[r²SCAN] Fe0.75Mo0.25 (Im-3m), random alloy: enthalpy of formation = 0.1 eV atom⁻¹
[r2SCAN with HSE06 band edges] Cs2Pd(N3)4 (P21/c), P on N's site, site 4e at 0.16 0.68 0.63 (remark: further charges may be stable): (0/+) CTL above the VBM = 0.91 eV, (0/+) CTL below the CBM = 2.09 eV
[r2SCAN with HSE06 band edges] chalcopyrite BeGeAs2: p-type pinning energy E_pin(p) − E_VBM = -0.46 eV, EC − EF at the n-type dopability limit = 0.12 eV
[r2SCAN+rVV10] C7H8O2S (P2_1/c, #14), v_O⁰, 4e site (0.04, 0.6, 0.18), under O-rich conditions: unrelaxed defect formation energy = 2.63 eV, change in net magnetisation = 0.0 Bohr magnetons
[r²SCAN] CoY2B10 (Pbam, #55), (1 0 0)-oriented surface, terminated by a half-occupied layer of YB2, with YB2 beneath: work function = 3.4 eV
[HSE06] bixbyite Sc2O3, (H_i–v_O) defect complex: total magnetization for charge state q = +3 = 0 Bohr magnetons, total magnetization for charge state q = -1 = 0 Bohr magnetons
[r2SCAN with HSE06 band edges] Cu2CdSiSe2S2 (C2), Cu vacancy: (−/0) CTL above the VBM = 0.10 eV, (−/0) CTL below the CBM = 1.77 eV
[r²SCAN] Fe6CrGe (P4/mmm, #123), (1 0 1)-oriented surface, terminated by 2 Fe, with 2 Fe and 2 Fe beneath: work function = 3.8 eV
[r²SCAN] T′-PdLa2O4 (I4/mmm, #139), (1 0 1)-oriented surface, terminated by a half-occupied layer of O, with La beneath: half the trace of the surface stress tensor (tensile positive) = 0.1 N/m
[r²SCAN] Mg4ScY5 (P4/mmm, #123), (1 0 1)-oriented surface, terminated by 0.5 Mg (out of YMg), with YMg0.5 (out of YMg), YMg and YSc beneath: half the trace of the surface stress tensor (tensile positive) = 1.2 N/m
[HSE06] MoY2O6 (P4_2/mnm, #136), (1 1 0)-oriented surface, O-terminated, with 2 O beneath, from the bulk band edges: VBM depth below vacuum = 7.5 eV
[r²SCAN] ScGe2 (Cmcm), dilute C solute on Ge's site (remark: with a chemical potential of 0.0 eV for the replaced atom): enthalpy of dissolution of the solute from its elemental form = 2.41 eV
[r2SCAN+U] double perovskite WNiCa2O6, (0 0 1)-oriented surface, terminated by 2 O, with NiW beneath, from the bulk band edges: VBM depth below vacuum = 6.6 eV
[r2SCAN with HSE06 band edges] WScN3 (P2_1/m, #11), W_Sc: emission bandwidth at 300 K for hole capture by a center of charge +2 = 0.35 eV
[HSE06] Ca2Al2O5 (Fmmm), Ca vacancy: (2−/−) CTL above the VBM = 0.74 eV, (2−/−) CTL below the CBM = 4.42 eV
[r2SCAN with HSE06 band edges] Ta3La2O8S2 (Pnnm, #58), H_i: unpaired electron number in the q = +1 state = 0.00, unpaired electron number in the q = 0 state = 1, unpaired electron number in the q = -1 state = 0.00
[HSE06] Na2O2·8H2O (C2/c, #15), (0 0 1)-oriented surface, terminated by OH2 (out of O2H3), with H beneath, from the bulk band edges: VBM depth below vacuum = 6.0 eV
[r2SCAN+rVV10 with HSE06 band edges] NbCu2KSe4 (Ama2, #40), Fe_Nb: emission bandwidth at 300 K for electron capture by a center of charge 0 = 0.26 eV
[r2SCAN with HSE06 band edges] SrSc2F8 (C2/m), Sc vacancy (remark: further charges may be stable): emission bandwidth at 300 K for electron capture by a center of charge -2 = 0.91 eV
[HSE06] LaOS (Cmce, #64), (3 1 1)-oriented surface, O2S-terminated, with La4S2 beneath, from the bulk band edges: electron affinity = 2.3 eV
[r²SCAN] K2PbO6H6 (R-3, #148), (10-11)-oriented surface, H-terminated, with O beneath, from the bulk band edges: VBM depth below vacuum = 6.1 eV
[r2SCAN with HSE06 band edges] ScO2 (C2/m), Cl on O's site, site 4i at 0.4 0 0.55: emission bandwidth at 300 K for hole capture by a center of charge 0 = 0.75 eV
[r²SCAN] Mn7BiO12 (Im-3, #204), (1 0 0)-oriented surface, terminated by a half-occupied layer of O, with BiMn3O4 beneath: work function = 4.6 eV
[HSE06] Cd0.114Zn0.886Te (F-43m), random alloy: calculated energy band gap = 2.2 eV
[r²SCAN] Bi2Co2NbSc (Pmn2_1, #31), (0 0 1)-oriented surface, Co-terminated, with ScBi beneath, from the bulk band edges: electron affinity = 3.2 eV
[HSE06] CaF2, interstitial oxygen diffusion, fluorite-type, net charge 0 (remark: this method missed its lab check): barrier to long-range migration in 3D = 0.48 eV
[r2SCAN with HSE06 band edges] 4H-AlN, Ti_Al, Wyckoff position 2a (0, 0, 0): unpaired electron number in the q = +1 state = 0.00, unpaired electron number in the q = 0 state = 1, unpaired electron number in the q = -1 state = 2
[HSE06] Ir3Si5 (P2_1/c, #14), H_i: (−/+) CTL above the VBM = 1.20 eV, (−/+) CTL below the CBM = 0.30 eV
[r2SCAN+U] Ba2V0.5Fe0.5O4 (P2_1/c, #14), substitutionally disordered alloy: enthalpy of formation = -2.8 eV atom⁻¹
[r2SCAN+rVV10] rock-salt BaTe (Fm-3m, #225), (1 0 0)-oriented surface, BaTe-terminated, with BaTe beneath: vertical relaxation of surface barium (negative towards the centre of the slab) = -0.07 Å, vertical relaxation of surface tellurium (negative towards the centre of the slab) = 0.01 Å
[r2SCAN with HSE06 band edges] Al2CuAgSe4 (I-42m, #121), Cu_Al (remark: further charges may be stable): unpaired electron number in the q = 0 state = 2, unpaired electron number in the q = -1 state = 1, unpaired electron number in the q = -2 state = 0.00
[HSE06] ZrHfO4 (Pc, #7), (H_i–v_Hf) defect complex, chemically ordered alloy (remark: the host may rearrange around v_Hf–H_i(+2); a lower state of v_Hf–H_i(+2) may be missing; the host may rearrange around v_Hf–H_i(+1)): (+/2+) CTL above the VBM = 0.67 eV, (+/2+) CTL below the CBM = 4.91 eV